{"compound": "Ca4AuSn3", "space_group": "P4/mmm, No. 123", "system": "(001)-oriented surface, outermost layer a half layer of Ca, subsurface Sn and Ca", "method": "r2SCAN meta-GGA", "electron work function [eV]": 2.30}